Li3Ba2TaN4 in C2/c / LAK (remark: doubtful: it includes the strain energy of another functional's geometry) / formation energy from the elements: -1.0 eV atom⁻¹
orthorhombic CaAl2Se2Te2 in Cccm, #66 / DFT (LDA) (remark: doubtful: it includes the strain energy of another functional's geometry) / formation energy from the elements: -1.0 eV atom⁻¹